Calculated properties

r2SCAN meta-GGA predicts that Zn2Ga3AlIn2 (space group C2/m) (remark: doubtful: the cell and its end members may not have kept one structure) has a mixing energy relative to Zn2Ga3Al3 and Zn2Ga3In3 in the Immm structure of 40.73 meV per atom. HSE06 hybrid DFT gives a neutral Ru vacancy (next to 1 Pt, 5 Ru and 7 Ta) in Ta5Ru6Pt (space group C2/m) (24-atom cell) an electronic DOS in a window of about ±0.4 eV centered on the Fermi energy of 0.363 states/eV per atom. AM05 gives the (10-10) HfRuGa surface (space group P-62m) (12.1 Å film) an electronic DOS in a window of about ±0.2 eV centered on the Fermi energy of 0.624 states/eV per atom. r²SCAN+D3(BJ) predicts that V_In^0 in InGa3N4 (space group P-4m2) (32-atom cell, from the pure elements) has a formation enthalpy of 6.0 eV.